Within PBEsol, a zinc-blende SiGe(1 1 0) slab [F-43m, #216] (7.8 Å film, hydrogen-capped) is found to have a surface formation energy with respect to the bulk and H2 molecules of 0.263 J/m². a germanium-I(0 0 1) slab (4.3 Å film, hydrogen-capped) was studied in PBE+D3(BJ) (remark: doubtful: it includes the strain energy of another functional's geometry), where its surface formation energy with respect to the bulk and H2 molecules equals 0.755 J/m².